{"formula": "Cu", "sg": "Fm-3m", "case": "adsorbed atomic Si on the (100) surface, unreconstructed, with the step along [011], on the vicinal (9 -1 1) surface with terraces 11.4 Å wide, one Si per 7.6 Å of step, with Si at the step, bonded to 2 Cu of the step's edge and 2 Cu of the terrace", "xc": "PBEsol", "Δz above the unrelaxed step-edge atoms [Å]": 1.34, "lateral position relative to the bulk-terminated step edge (lower-terrace side positive) [Å]": -1.25, "nearest Si–Cu separation [Å]": 2.29}